DFT results

Within HSE06-D3(BJ)//r2SCAN+rVV10 with a CCSD(T) cluster correction, the reaction SiH3CH3(g) → SiH2CH3* + H* (dissociative adsorption) at the two atoms of one dimer (bare Si and bare Si) on Si(001)-(2×1):Br surface, apart from the reacting sites (2.36 nm² cell) (remark: r2SCAN+rVV10 missed its lab check on barriers) is found to have an activation barrier (from the adsorbed state) of 0.39 eV, a transition-state energy (relative to the separated reactants) of -0.37 eV and a reverse barrier of 2.11 eV.
Within ωB97M-V//r2SCAN+rVV10, the reaction Hf-O-H* + InMe3 → Hf-O-InMe2* + CH4 (next cycle's ligand exchange; following O-H* + HfCl4 → O-HfCl3* + HCl and then O-HfCl3* + H2O → O-HfCl2(OH)* + HCl and then O-HfCl2(OH)* + H2O → O-HfCl(OH)2* + HCl and then O-HfCl(OH)2* + H2O → O-Hf(OH)3* + HCl; the grafted Hf is bonded to one O and one OH of the surface) on α-cristobalite SiO2(101) with 4.9 single silanols per nm² (1.63 nm² cell) (remark: r2SCAN+rVV10 missed its lab check on barriers) is found to have an activation barrier (from the adsorbed state) of 0.87 eV, a transition-state energy (relative to the separated reactants) of -0.07 eV, a reverse barrier (from the adsorbed products) of 1.49 eV and an overall barrier (largest rise from any state to a later one, desorption included) of 0.87 eV.
Within r2SCAN+rVV10, the reaction N-H* + SiHCl3 → N-SiCl3* + H2 (first ligand exchange) on β-Si3N4(0001) with respective NH2 and NH surface densities of 6.0 and 6.0 nm⁻² (1.50 nm² cell) (remark: this method missed its lab check on barriers) is found to have an activation barrier (from the adsorbed state) of 1.28 eV, a transition-state energy (relative to the separated reactants) of 0.63 eV, a reverse barrier (from the adsorbed products) of 1.81 eV and an overall barrier (largest rise from any state to a later one, desorption included) of 1.28 eV.
The reaction BH3(g) → BH2* + H* (dissociative adsorption) at the two atoms of one dimer (bare Si and bare Si) on clean Si(001)-2×1, with one Ge atom just under the site (2.36 nm² cell) was studied in HSE06-D3(BJ)//r2SCAN+rVV10 (remark: r2SCAN+rVV10 missed its lab check on barriers), where its activation barrier (from the adsorbed state) equals 0.07 eV, its transition-state energy (relative to the separated reactants) equals -2.07 eV and its reverse barrier equals 0.02 eV.